First-principles data

## TiNbB2 [P4/mmm], on the lattice of TiNbC2
PBEsol results
density of states within about 0.2 eV of the Fermi energy: 0.319 states/eV per atom
mean magnitude of the group velocity on the Fermi surface: 7.159 10⁵ m/s